Calculated properties

La$_6$Ir$_2$CoAu [R3, No. 146], silver substitutional on iridium (Ag$_{\mathrm{Ir}}$) (next to 1 Au and 6 La), sublattice concentration 1/6 / DFT-r2SCAN / lattice constant a 7.232 Å / lattice constant c 20.15 Å / mean distance from the doped site to its 7 nearest neighbours 3.125 Å / change in volume per atom 0.193 %
Hg3Zn4Te7 [Cm], Cu substituting for Zn (site 4 of 4), 1 in 12 / DFT-r2SCAN / lattice constant a 7.674 Å / lattice constant b 4.430 Å / lattice constant c 25.75 Å / mean distance from the doped site to its 4 nearest neighbours 2.597 Å / change in volume per atom -0.909 %
TiSiC2 [Pmc21], V substituting for Ti, 1 in 8 / DFT-r2SCAN / lattice constant a 3.220 Å / lattice constant b 5.861 Å / lattice constant c 4.819 Å / mean distance from the doped site to its 5 nearest neighbours 2.137 Å / change in volume per atom -0.614 %
MoAs2 [C2/m], Al substituting for Mo, 1 in 12 / DFT-r2SCAN / lattice constant a 9.124 Å / lattice constant b 3.360 Å / lattice constant c 7.702 Å / mean distance from the doped site to its 11 nearest neighbours 2.853 Å / change in volume per atom 0.864 %
YMnCrSi2 [I-4m2], Ti substituting for Mn, 1 in 5 / DFT-r2SCAN / lattice constant a 4.002 Å / lattice constant c 10.64 Å / mean distance from the doped site to its 4 nearest neighbours 2.501 Å / change in volume per atom 0.951 %
In3Al2N2P3 [R3m] / DFT-r2SCAN / lattice constant a 3.790 Å / lattice constant c 46.46 Å / density 4.476 g/cm³ / mean distance to the nearest neighbour 2.215 Å / shortest distance between two atoms 1.869 Å
Mg2SiO4 [Fd-3m], Zn substituting for Mg, 1 in 16 / DFT-r2SCAN / lattice constant a 8.067 Å / mean distance from the doped site to its 6 nearest neighbours 2.090 Å / change in volume per atom 0.199 %
In3Al2P3As2 [Imm2] / DFT-r2SCAN / lattice constant a 4.098 Å / lattice constant b 4.109 Å / lattice constant c 29.08 Å
FeSi-type PdAl, magnesium substitutional on palladium (Mg$_{\mathrm{Pd}}$), x_Mg = 12.5% / DFT-r2SCAN / lattice constant a 4.912 Å / mean distance from the doped site to its 13 nearest neighbours 2.834 Å / change in volume per atom 2.956 %
Ga$_5$AlN$_2$P$_4$ [Cm, No. 8] / DFT-r2SCAN / lattice constant a 13.57 Å / lattice constant b 3.629 Å / lattice constant c 8.588 Å
ZrTiTe4 [P2/m], Cu substituting for Ti, 1 in 4 / r2SCAN+D3(BJ) / lattice constant a 6.530 Å / lattice constant b 3.892 Å / lattice constant c 6.768 Å / mean distance from the doped site to its 6 nearest neighbours 2.788 Å / change in volume per atom -0.792 %
Fr$_2$PdSe$_2$ [Immm, No. 71], phosphorus substitutional on selenium (P$_{\mathrm{Se}}$), sublattice concentration 1/14 / DFT-HSE06 / lattice constant a 3.897 Å / lattice constant b 7.972 Å / lattice constant c 10.97 Å / mean distance from the doped site to its 2 nearest neighbours 2.326 Å / change in volume per atom -0.101 %
La$_2$IrGe$_3$ [Fmmm, No. 69] / DFT-r2SCAN / lattice constant a 8.584 Å / lattice constant b 8.724 Å / lattice constant c 14.76 Å
Ba$_3$Ag$_2$ [R$\bar{3}$, No. 148] / DFT-r2SCAN / lattice constant a 10.54 Å / lattice constant c 19.39 Å
MnHgC$_4$N$_4$Se$_4$ [P1, No. 1], phosphorus substitutional on selenium (P$_{\mathrm{Se}}$), sublattice concentration 1/8 / DFT-r2SCAN / lattice constant a 4.818 Å / lattice constant b 8.438 Å / lattice constant c 8.473 Å / mean distance from the doped site to its nearest neighbour 1.734 Å / change in volume per atom -0.101 %
titanite-type CaGe2O5 [C2/c], Ga substituting for Ge (6-fold site), 1 in 8 / DFT-r2SCAN / lattice constant a 6.564 Å / lattice constant b 8.822 Å / lattice constant c 6.966 Å / mean distance from the doped site to its 6 nearest neighbours 1.969 Å / change in volume per atom 1.226 %
Ba$_6$Ag$_5$Ga [C2/m, No. 12] / DFT-r2SCAN / lattice constant a 10.03 Å / lattice constant b 17.29 Å / lattice constant c 5.756 Å
Pd$_5$Si [Cmcm, No. 63] / DFT-r2SCAN / lattice constant a 2.903 Å / lattice constant b 15.85 Å / lattice constant c 7.615 Å
Y2ScGa6 [P-31m] / DFT-PBEsol / lattice constant a 7.315 Å / lattice constant c 3.704 Å
V$_2$Al$_3$ [C2/m, No. 12], germanium substitutional on aluminum (Ge$_{\mathrm{Al}}$) (14-fold site), x_Ge = 16.7% / DFT-r2SCAN / lattice constant a 9.025 Å / lattice constant b 3.428 Å / lattice constant c 6.343 Å / mean distance from the doped site to its 14 nearest neighbours 2.848 Å / change in volume per atom -0.787 %
AgAs$_2$ [P2$_1$/c, No. 14], gold substitutional on silver (Au$_{\mathrm{Ag}}$), sublattice concentration 1/8 / DFT-r2SCAN / lattice constant a 6.402 Å / lattice constant b 5.490 Å / lattice constant c 8.438 Å / mean distance from the doped site to its 5 nearest neighbours 2.696 Å / change in volume per atom -0.180 %
TiTaC$_2$ [R$\bar{3}$m, No. 166], molybdenum substitutional on titanium (Mo$_{\mathrm{Ti}}$) (site 2 of 3), x_Mo = 25% / DFT-r2SCAN / lattice constant a 3.114 Å / lattice constant c 60.89 Å / mean distance from the doped site to its 6 nearest neighbours 2.192 Å / change in volume per atom -0.018 %
HgZnTe$_2$ [P1, No. 1] / DFT-r2SCAN / lattice constant a 4.459 Å / lattice constant b 7.350 Å / lattice constant c 11.87 Å
hexagonal Mn$_3$Sn [P6$_3$/mmc, No. 194], lithium substitutional on tin (Li$_{\mathrm{Sn}}$), sublattice concentration 1/6 / DFT-r2SCAN (remark: doubtful: the cell may not be fully relaxed) / lattice constant a 5.666 Å / lattice constant c 4.524 Å / mean distance from the doped site to its 12 nearest neighbours 2.816 Å / change in volume per atom -5.076 %